Calculated properties

Ca₂CuGe₂As in R3m, rhombohedral
functional: r2SCAN
heat of formation: -0.74 eV/atom

Rb₁₂GaGe₄NbS₁₈ in Cm, monoclinic
functional: r2SCAN+rVV10
bulk modulus: 20 GPa

NiAuO2(NO3) in P-1
functional: r2SCAN+rVV10
heat of formation: -0.44 eV/atom

RbLi(NO3)2 in P-421m
functional: r2SCAN
V/N: 19.9 A^3/atom

BaMg₂In₂N₄ in P6₃/mmc, hexagonal
functional: r2SCAN
heat of formation: -0.43 eV/atom

Fe₄GaAl₃ in Im-3m, cubic, double counting: fixed, bands: pbesol, kelvin: 600
functional: PBEsol+DMFT at 600 K with a fixed double counting, paramagnetic
energy gap from paramagnetic DMFT: 0.0 eV
mass enhancement m*/m from DFT+DMFT: 1.75
DMFT-calculated electronic heat capacity coefficient per f.u.: 47.7 mJ/(mol K²)
maximum persistent local magnetic moment along one axis in the paramagnetic state (DMFT): 0.61 μ_B
maximum DMFT instantaneous local moment √⟨m_z²⟩: 1.74 μ_B

Ni₂Pd₆Te in Cmmm, orthorhombic
functional: r2SCAN
remark: the magnetic order is undecided
net magnetic moment μ: 0.30 Bohr magnetons per atom

ScSi₂O₆ in C2/m, monoclinic
functional: r2SCAN
heat of formation: -2.96 eV/atom

ZnBe₄Te₅ in C2, monoclinic
functional: r2SCAN+rVV10
heat of formation: -0.47 eV/atom

Li₂IrSe₆ in P2₁/c, monoclinic, no spin
functional: r2SCAN
D_calc: 6.17 g cm⁻³
cohesive energy (E_coh): 3.43 eV/atom
DOS at E_F: 0.334 per eV per atom

Fr₃SbTe₄ in I-43m, cubic
functional: AFQMC on the volume (with the RPA's size correction)
AFQMC equilibrium volume: 49.21 A^3/atom
AFQMC volume correction: 0.5 %
bulk modulus K calculated with AFQMC: 11 GPa

Mg₃CrSe₄ in Pm-3m, cubic
functional: r2SCAN
bulk modulus: 70 GPa

Ga₆B in P-1, triclinic
functional: r2SCAN
D_calc: 5.81 g cm⁻³
signed distance to the hull of all other phases (positive above): 98 meV per atom
cohesive energy (E_coh): 3.22 eV/atom
DOS at E_F: 0.18 per eV per atom

RuIr2O7 in C2221
functional: r2SCAN+rVV10
heat of formation: -0.95 eV/atom

CsCuHfS₃(100) slab in P2₁/m, monoclinic
functional: r2SCAN
γ_surf: 0.29 J/m2

CoThCl₆ in Pnna, orthorhombic
functional: HSE06+D3
heat of formation: -1.98 eV/atom

ScFeSi in Pnma, orthorhombic
functional: r2SCAN
bulk modulus: 111 GPa

Fe5CoGaGe in P4/mmm
functional: r2SCAN
shear modulus μ: 68 GPa
Young modulus: 179 GPa

Ca₂YP in I4/mmm, tetragonal
functional: r2SCAN
V/N: 28.3 A^3/atom

CaCuSeF in P4/nmm, tetragonal
functional: r2SCAN
heat of formation: -2.22 eV/atom

ScTi3O6 in C2/c
functional: r2SCAN+U
D_calc: 4.19 g cm⁻³
signed distance to the hull of all other phases (positive above): 50 meV per atom

Li11Ni13O32 in R32
functional: r2SCAN
heat of formation: -1.36 eV/atom

NiGe(BO₃)₂ in R-3, rhombohedral
functional: r2SCAN+U
bulk modulus: 193 GPa

Nb₁₂Mn₃Ru in Pm-3m, cubic
functional: r2SCAN
bulk modulus: 147 GPa